Within HSE06, F on O's site next to N on O's site in InGaZnO4 (P2/m) (Ga and Zn ordered in rows, charge +1, spin 1/2, on the O site with 2 Ga and 2 Zn at a mean 2.03 Å and the O site with 3 In and 1 Zn at a mean 2.12 Å, about Cs symmetry, nucleus: F with 1 Zn at 2.20 Å and 3 In at 2.29 to 2.30 Å, part of the defect, 2.86 Å from the atom with the most spin) (remark: in a test radical the isotropic part was over 25% off the all-electron value) is found to have a principal fluorine-19 hyperfine coupling closest to zero of 4.46 MHz, a ¹⁹F principal hyperfine coupling constant (intermediate in magnitude) of 5.41 MHz, a principal fluorine-19 hyperfine coupling of greatest magnitude of 45.9 MHz and a core-electron contribution A$_{1c}$ to the ¹⁹F Fermi contact term of -7.33 MHz.